First-principles data

PBEsol predicts that Cu4MgS3Te2 (R3m, #160) has a formation enthalpy of -0.21 eV per atom. r²SCAN gives Co2SrAs2 (I4/mmm, #139) (remark: without LO-TO splitting) a highest Γ-point phonon frequency of 277 1/cm. HSE06+D3(BJ) predicts that 1T-TaTe2 (P-3m1, #164) has an average DOS within approximately ±0.2 eV of the Fermi level of 0.444 states/eV per atom and an average Fermi velocity of 6.950 10⁵ m/s. HSE12s gives PdIrTa6 (I4/mmm, #139) a volume per atom of 17.0 Å³/atom.